We ran r2SCAN meta-GGA on Ca6AuN3 in P21/m, No. 11 and found that its mean Bader basin volume (Ca) is 15.6 Å³, its mean Bader basin volume (Au) is 47.2 Å³ and its mean Bader basin volume (N) is 22.0 Å³.
We ran r2SCAN meta-GGA on Y3Os4Si12 in Cmce, No. 64 and found that its states at the Fermi level per eV per atom of its element (Y 4d) is 0.26, its states at the Fermi level per eV per atom of its element (Os 5d) is 0.24 and its states at the Fermi level per eV per atom of its element (Si 3p) is 0.11.
When VCr2Ir3 in Cmmm is calculated with r2SCAN meta-GGA, the elastic constant (C44) is 187 GPa, the elastic constant (C55) is 191 GPa and the elastic constant (C66) is 211 GPa.
When NiPdPtAu in P4mm, No. 99 is calculated with r2SCAN meta-GGA, the electrons per atom (filled shells, Ni 3d) is 8.6, the band centre from the Fermi level (filled shells, Ni 3d) is -2.30 eV, the electrons per atom (filled shells, Pd 4d) is 9.4, the band centre from the Fermi level (filled shells, Pd 4d) is -2.73 eV, the electrons per atom (filled shells, Pt 5d) is 9.1 and the band centre from the Fermi level (filled shells, Pt 5d) is -3.25 eV.
We ran r2SCAN+U+rVV10 on TiBr3 in P-1, No. 2 and found that its magnetic moment is 0.25 μB per atom.
When Nb6CP2 in P21/c, No. 14 is calculated with r2SCAN meta-GGA, the plasma frequency is 2.60 eV, the rms Fermi velocity is 2.77 ×10⁵ m/s, the resistivity times mean free path is 22.0 ×10⁻¹⁶ Ω m², the lowest plasma frequency is 2.22 eV, the highest plasma frequency is 2.88 eV and the resistivity times mean free path along best axis is 18.4 ×10⁻¹⁶ Ω m².
We ran r2SCAN+rVV10 on AuNb8Se20 in C2/m, No. 12 and found that its magnetisation is 0.029 T and its spin polarisation at Fermi level is -60 %.
When Cu2CrS4 in I-42m, No. 121 is calculated with GW (G0W0@r2SCAN), the calculated band gap is 0.95 eV.
We ran r2SCAN meta-GGA on Ba2IrF8 in C2/m and found that its mean spins with what they induce (Ir) is 1 μB.
We ran r2SCAN meta-GGA on Bi6Ti3WO18 in P1, No. 1 and found that its field gradient Vzz (W) is 11.9 ×10²¹ V/m² and its field gradient's asymmetry (W) is 0.54.
When La3AgGa3 in C2/m, No. 12 is calculated with r2SCAN meta-GGA, the field gradient Vzz (Ag) is 9.68 ×10²¹ V/m² and the field gradient's asymmetry (Ag) is 0.32.
We ran r2SCAN+rVV10 on Fe4Te3Se in P1 and found that its magnetic moment is 0.00 μB per atom.
When Ba3Cu2Sb4 in C2/m, No. 12 is calculated with r2SCAN+rVV10, the wavelength (dip in reflectance) is 720 nm and the reflectance (dip in reflectance) is 31 %.
When Rb2KInF6 in P21/c, No. 14 is calculated with r2SCAN meta-GGA, the bulk over shear modulus is 2.81, the longitudinal sound speed is 3.77 km/s, the transverse sound speed is 1.85 km/s, the mean sound speed is 2.08 km/s, the Debye temperature is 233 K and the minimum lattice thermal conductivity is 0.59 W/(m K).
We ran r2SCAN meta-GGA on K2ScCrS4 in P2/m and found that its magnetic moment is 0.00 μB per atom.
When Li3LuI6 in C2, No. 5 is calculated with HSE06 hybrid DFT, the calculated band gap is 4.34 eV.
We ran r2SCAN meta-GGA on V2Ni9Sn in P4/mmm, No. 123 and found that its interband ε2 (3 eV) is 16 and its interband ε2 (5 eV) is 6.6.
When TlSrHoCl6 in P-31c, No. 163 is calculated with HSE06 hybrid DFT (remark: 4f levels left out), the calculated least direct gap is 5.45 eV, the calculated band gap with spin-orbit coupling is 5.14 eV and the calculated least direct gap with spin-orbit coupling is 5.14 eV.
We ran HSE06 hybrid DFT on K2GaCl4F in P4/mmm and found that its calculated least direct gap is 4.95 eV and its calculated band gap with spin-orbit coupling is 4.81 eV.
When Zr2Ir2In in P4/mbm is calculated with r2SCAN meta-GGA, the bulk modulus is 168 GPa.
We ran r2SCAN meta-GGA on CuAgZn2 in I-4m2, No. 119 and found that its interband ε2 (0.5 eV) is 8.9, its interband ε2 (0.75 eV) is 19, its interband ε2 (1 eV) is 39, its interband ε2 (1.25 eV) is 26, its interband ε2 (1.5 eV) is 9.6 and its interband ε2 (2 eV) is 12.
We ran r2SCAN meta-GGA on SrIn2Ga in P4/nmm and found that its mean Bader charge (Sr) is 1.34 e, its mean Bader charge (In) is -0.31 e and its mean Bader charge (Ga) is -0.71 e.
When Ni3AuBi8 in R-3, No. 148 is calculated with r2SCAN meta-GGA, the electrons per atom (filled shells, Bi 6p) is 3.2 and the band centre from the Fermi level (filled shells, Bi 6p) is -2.95 eV.
When Mg2IrAu in P4/mmm is calculated with r2SCAN meta-GGA, the volume is 15.9 Å³ per atom.
We ran r2SCAN+U+rVV10 on HgVCl3 in P-1, No. 2 and found that its mean Bader basin volume (Hg) is 34.8 Å³, its mean Bader basin volume (V) is 9.6 Å³ and its mean Bader basin volume (Cl) is 27.1 Å³.
When SrBeGe2O6 in C2/c is calculated with r2SCAN meta-GGA, the electron density of states mass is 0.47 m_e, the effective density of conduction states at 300 K is 8.1e+18 per cm³, the distance to the next conduction band is 1.31 eV, the hole mass is 5.4 m_e, the hole density of states mass is 7.4 m_e and the effective density of valence states at 300 K is 5.1e+20 per cm³.
We ran r2SCAN meta-GGA on HfV2 in I4122 and found that its permittivity at 633 nm (ε1) is 3.4 and its permittivity at 633 nm (ε2) is 29.
We ran r2SCAN meta-GGA on RaAl(BO3)F2 in P63/m, No. 176 and found that its distance to the next valence band is 0.00 eV.
When CsReBrCl3 in Ama2, No. 40 is calculated with r2SCAN+rVV10, the bulk over shear modulus is 2.36, the longitudinal sound speed is 2.46 km/s, the transverse sound speed is 1.28 km/s, the mean sound speed is 1.43 km/s, the Debye temperature is 138 K and the minimum lattice thermal conductivity is 0.29 W/(m K).
We ran r2SCAN meta-GGA on Sr5Al5Sb in P-6m2, No. 187 and found that its shear modulus is 23.8 GPa, its Young's modulus is 59.0 GPa, its Poisson ratio is 0.24, its density is 3.64 g/cm³, its hydrostatic bulk modulus is 37.7 GPa and its universal anisotropy index is 0.10.
When Ca4Th3UN8 in R-3m is calculated with r2SCAN meta-GGA, the resistivity times mean free path along worst axis is 58.5 ×10⁻¹⁶ Ω m² and the spin polarisation of current is 18 %.
We ran r2SCAN meta-GGA on YFe2GeSi in I4mm and found that its interband ε2 (3 eV) is 11 and its interband ε2 (5 eV) is 8.3.